compound  space group  system  method  ΔHf [eV per atom]
AgAsNF  R3m  -  PBE+D3(BJ)  -0.2
β-Sn3N4  -  starting from the P63 structure  r2SCAN+D3(BJ)+SOC  0.2
ordered Sb0.5P1.5AsGa2  R3m  -  GGA-PBEsol  -0.2
SiSb  P63/mmc  -  GGA-PBEsol  0.3